Computed values

When zinc on the zirconium site (Zn_Zr) in Ruddlesden-Popper Ba2ZrO4 (1-in-5 replacement) is calculated with DFT (r2SCAN), the calculated width of the largest electronic gap close to EF is 3.556 eV and the calculated occupied-unoccupied gap is 0.000 eV.
When monoclinic UTi2O6(110) surface (space group C2/m, monoclinic) (3.4 Å thick film) is calculated with DFT-PBEsol, the conduction band minimum below the vacuum level is 3.88 eV.
We ran HISS on tetragonal Ti5Rh4Pd(110) surface (space group P4/mmm, tetragonal) (8.2 Å thick film) and found that its E_vac − EF is 4.34 eV.
When arsenic on the indium site (As_In) in rhombohedral InGaZnO4 (space group R3m, rhombohedral) (1-in-4 replacement) is calculated with DFT (r2SCAN), the lattice parameter a is 3.324 Å, the c-axis lattice parameter is 25.88 Å, the average of the 6 shortest interatomic distances from the doping site is 2.247 Å and the ΔV/V (per-atom volumes) is 0.875 %.